Calculated properties

According to r²SCAN+rVV10 with PBEsol's Born charges and ε∞, Ba5Ti4O13 (Fmm2) (remark: this method missed its lab check; functionals disagree over twofold along one direction; the cell is polar, so this may be a frozen ferroelectric's response) has an ε_s (at 0 K) of 46.6. At the LDA level, Ca₅Hf₄O₁₃ (Cmc2₁) (remark: not checked against measurements) shows an ε_s (at 0 K) of 23.4. At the r²SCAN+rVV10 with PBEsol's Born charges and ε∞ level, Sr₅Hf₄O₁₃ (Cmc2₁) (remark: not checked against measurements) shows an ε_s (at 0 K) of 25.0.